DFT results

[r2SCAN+rVV10] potassium auride oxide (Pm-3m, cubic): magnetic moment = 0.00 μB/atom
[r2SCAN] Ba2CdZnO4 (Cm, monoclinic): volume = 16.6 A^3/atom